Ti3InN (C2/m), Si atom occupying an In lattice site (Si(In)), on 1 of 6 sublattice sites
functional: PBEsol
density of states within about 0.4 eV of the Fermi energy: 0.640 states/eV per atom

Nb5V3C3N5 (P3m1)
functional: HSE06
density of states within about 0.4 eV of the Fermi energy: 0.368 states/eV per atom

ordered CoGe0.625Si0.375 (R3), Zn atom occupying a Co lattice site (Zn(Co)) (site 4 of 4), on 1 of 16 sublattice sites
functional: r2SCAN+rVV10
density of states within about 0.4 eV of the Fermi energy: 0.378 states/eV per atom

Ta3V4Sn (P4/mmm), neutral Sn-site vacancy (v(Sn)), supercell size: 32 atoms
functional: vdW-DF3-opt2
density of states within about 0.4 eV of the Fermi energy: 1.276 states/eV per atom

La2Pt3Sn (P63/mmc), In substituting for Sn, 1 in 6
functional: r2SCAN+SOC
density of states within about 0.4 eV of the Fermi energy: 0.672 states/eV per atom

WPt6In (P4/mmm), neutral Pt-site vacancy (V(Pt)) (next to 4 In and 8 Pt), supercell size: 32 atoms
functional: MS1
density of states within about 0.4 eV of the Fermi energy: 0.641 states/eV per atom

MgAg11Bi4Se16 (I-4m2)
functional: r2SCAN
density of states within about 0.4 eV of the Fermi energy: 0.528 states/eV per atom

Ba2InTe4 (P21/m), neutral Te-on-In antisite, 28-atom cell
functional: r2SCAN+D4
remark: doubtful: the cells may differ in a second way, such as a distortion that only some of them made, so their differences needn't come from the stated change
density of states within about 0.4 eV of the Fermi energy: 0.115 states/eV per atom

Sr2AgGa3Ge4 (P-4m2), neutral native Ga interstitial (Ga(i)), supercell size: 30 atoms
functional: r2SCAN+SOC
density of states within about 0.4 eV of the Fermi energy: 0.266 states/eV per atom

ZrPtSe2Te2 (P3m1), Sb substituting for Se (next to 3 Zr), 1 in 8
functional: r2SCAN+D3(BJ)
density of states within about 0.4 eV of the Fermi energy: 0.206 states/eV per atom

Y8Si3Te4Se (R-3m), neutral Y-site vacancy (V(Y)) (next to 3 Si and 3 Te), supercell size: 32 atoms
functional: HSE06
density of states within about 0.4 eV of the Fermi energy: 0.237 states/eV per atom

In6AsSb5 (P4mm), neutral As-on-Sb antisite (site 2 of 5), 24-atom cell
functional: LDA
density of states within about 0.4 eV of the Fermi energy: 0.429 states/eV per atom